YPd6Sb in P4/mmm was studied in HSE06 hybrid DFT, where its theoretical band gap with spin-orbit coupling equals 0.00 eV.
Within r2SCAN meta-GGA, TaNb5Sn2 in P-4m2 is found to have a theoretical band gap with spin-orbit coupling of 0.00 eV.
Within r2SCAN+rVV10, Sr3Ca2Ir in C2/c is found to have a theoretical band gap with spin-orbit coupling of 0.00 eV.
Within HSE06 hybrid DFT, Sc4GeTe3 in Cmmm is found to have a theoretical band gap with spin-orbit coupling of 0.00 eV.
Within r2SCAN meta-GGA, Pd9PtAl2 in P4/mmm is found to have a theoretical band gap with spin-orbit coupling of 0.00 eV.
PdPt4Sb2 in P4/mmm was studied in r2SCAN meta-GGA, where its theoretical band gap with spin-orbit coupling equals 0.00 eV.
Within HSE06 hybrid DFT, Au4Sn2BiSb in I4/mmm is found to have a theoretical band gap with spin-orbit coupling of 0.00 eV.
Hf6FeAs2 in P-62m was studied in r2SCAN meta-GGA, where its theoretical band gap with spin-orbit coupling equals 0.00 eV.